Computed values

compound	space group	system	method	remark	result
ordered In0.25Al0.75As0.5Sb0.5	#156	-	HSE03	-	theoretical smallest direct gap 0.266 eV
Bi2Sb2STe5	Cm	neutral Sb-on-Te antisite (site 5 of 5), 30-atom cell	HSE06+D3(BJ)	doubtful	net spin moment of the cell 0.500 μB; largest spin moment on one atom 0.081 μB
HfZrTiS3Se3	#146	-	rev-vdW-DF2	doubtful: the gap is so narrow that the bands may be crossed or inverted	theoretical band gap 0.12 eV
YbGa(110) surface	#221	12.4 Å thick	r2SCAN	-	work function 3.36 eV
Bi3Se3O	P63/m	neutral Bi vacancy, 28-atom cell	HSE06	doubtful	density of states within about 0.4 eV of the Fermi level 0.155 states/eV per atom
ordered CdAl0.5In1.5O4	#166	-	r2SCAN	-	formation energy -1.92 eV per atom
RhSi3As2	P1	-	optB86b-vdW	doubtful: the k-points may have missed a band edge, or a crossing of bands	theoretical widest gap near the Fermi level 0.492 eV; theoretical gap between filled and empty levels 0.492 eV
Mg2CeNi9	#166	Co-on-Ni substitution (site 1 of 3), 1/36 substitution	SOGGA	-	density of states within about 0.4 eV of the Fermi level 1.181 states/eV per atom; spin polarisation near the Fermi level -14.34 %; largest spin moment on one atom 1.097 μB
MgRu2Ge2(100) surface	#139	4.2 Å thick	r2SCAN	-	theoretical band gap 0.00 eV
BaSrNCl(11-20) surface	#160	11.8 Å thick	HSE06	-	theoretical band gap 1.68 eV
VSnS2Se2	#6	nanosheet, layer count 1	r2SCAN	-	magnetic moment 0.19 μB per atom
zeta′-Au5Sn	-	Zr-on-Sn substitution, 1/4 substitution	r2SCAN+SOC	-	substitution energy -1.95 eV
La3Cu(100) surface	#62	7.0 Å thick	r2SCAN	-	surface energy 0.86 J/m²
LaSc2Ga2	#139	Nb-on-Sc substitution, 1/10 substitution	r2SCAN+SOC	-	density of states within about 0.4 eV of the Fermi level 0.885 states/eV per atom
ordered Sn0.5Ge0.5S0.5Se1.5	#11	Cl-on-S substitution, 1/4 substitution	r2SCAN+D3(BJ)	-	lattice constant a 6.208 Å; lattice constant b 3.689 Å; lattice constant c 12.73 Å; mean distance from the doped site to its 3 nearest neighbours 2.795 Å; change in volume per atom 1.686 %
Ti3CrN4	Pmmm	neutral Ti vacancy (site 1 of 2), 32-atom cell, from the pure elements	HSE06	doubtful: it includes the strain energy of another functional's geometry	formation energy 3.41 eV
Y2CoIn8	#65	Hf-on-Y substitution, 1/6 substitution	PBEsol	-	substitution energy 1.50 eV
MgPbSe2(11-20) surface	#160	12.0 Å thick	r2SCAN+rVV10	-	surface energy 0.53 J/m²
Rb2TlTb3S6	#12	-	PBEsol	-	formation energy -1.76 eV per atom
ordered Sn0.5Ge0.5Se2	#15	nanosheet, layer count 1	N12	-	electron affinity 5.12 eV
Zr2MoRh	Fm-3m	-	LDA	doubtful	density of states within about 0.4 eV of the Fermi level 0.873 states/eV per atom
Ag2MnAlS4	#82	neutral Ag vacancy defect (site 2 of 2), 32-site supercell	HSE03	-	net spin moment of the cell 15 μB; largest spin moment on one atom 4.147 μB
Th2NBiO(100) surface	#119	4.1 Å thick	HSE06	-	ionization energy 2.63 eV
Ag2In3	#12	-	PBEsol	-	formation energy 0.00 eV per atom
In2Ga3PSb4	Cm	neutral Ga vacancy (next to 3 P and 1 Sb), 30-atom cell, from the pure elements	SCAN+rVV10	doubtful: it includes the strain energy of another functional's geometry	formation energy 2.38 eV
AuCu2Zn	#123	Li-on-Zn substitution, 1/8 substitution	r2SCAN+SOC	-	density of states within about 0.4 eV of the Fermi level 0.290 states/eV per atom
As14In2Te19	#1	long dopant–dopant distance	r2SCAN+D3(BJ)	doubtful: it includes the strain energy of another functional's geometry	interaction energy of the pair (negative for attraction) -0.112 eV
LaAlWO6	P312	(11-20) surface, 10.1 Å film	r2SCAN	-	electron affinity 4.06 eV
LaRh3Ga2	#191	-	PBEsol	-	density of states within about 0.4 eV of the Fermi level 0.529 states/eV per atom
SrRhBi(010) surface	#11	9.0 Å thick	HSE06	doubtful: it includes the strain energy of another functional's geometry	surface energy 0.89 J/m²
zinc blende ZnS	#216	Be-on-Zn substitution, 1/16 substitution	HSE06	doubtful: it includes the strain energy of another functional's geometry	substitution energy -0.28 eV
Zr4CN3	#123	B-on-C substitution, 1/4 substitution	LDA	-	density of states within about 0.4 eV of the Fermi level 0.302 states/eV per atom